First-principles data

At the r2SCAN level, Pt3Cu2Zn (Cmmm) shows a net spin moment of 0.00 Bohr magnetons per atom.
At the r²SCAN+D4 level, monoclinic ordered AlSe$_{0.5}$S$_{0.5}$ (No. 10) shows a net spin moment of 0.00 Bohr magnetons per atom.
At the r2SCAN level, orthorhombic Ga$_3$SnZr$_2$ (No. 51) shows a net spin moment of 0.00 Bohr magnetons per atom.
According to PBE, Ba4Bi3 (I-43d) has a net spin moment of 0.00 Bohr magnetons per atom.
According to HSE06+D3, CdGa2S4 (P-42m) has a net spin moment of 0.00 Bohr magnetons per atom.
At the r²SCAN+D4 level, tetragonal ClO$_2$SbZn (No. 99) shows a net spin moment of 0.00 Bohr magnetons per atom.
According to r2SCAN, tetragonal AuPt$_3$ThU (No. 115) has a net spin moment of 0.00 Bohr magnetons per atom.
According to r2SCAN, rhombohedral O$_2$RbTl (No. 166) has a net spin moment of 0.00 Bohr magnetons per atom.
According to r²SCAN+rVV10, tetragonal Cl$_2$F$_2$Hf (No. 139) has a net spin moment of 0.00 Bohr magnetons per atom.
At the r²SCAN+rVV10 level, tetragonal Al$_{10}$Ge$_2$Rb$_3$Sr$_2$ (No. 139) shows a net spin moment of 0.00 Bohr magnetons per atom.
According to r2SCAN, tetragonal Mg$_3$O$_5$Ti$_2$ (No. 139) (remark: the magnetic order is undecided) has a net spin moment of 0.04 Bohr magnetons per atom.
At the r2SCAN level, orthorhombic LaS$_3$Sc (No. 62) shows a net spin moment of 0.00 Bohr magnetons per atom.
At the r2SCAN level, rhombohedral Al$_2$F$_3$H$_3$ (No. 155) shows a net spin moment of 0.00 Bohr magnetons per atom.
At the r²SCAN+rVV10 level, hexagonal BiLaPd (No. 186) shows a net spin moment of 0.00 Bohr magnetons per atom.
According to PBEsol, LaIr4B4 (P42/n) has a net spin moment of 0.00 Bohr magnetons per atom.
At the r²SCAN+rVV10 level, cubic Lu$_2$N$_7$Y$_6$ (No. 225) shows a net spin moment of 0.00 Bohr magnetons per atom.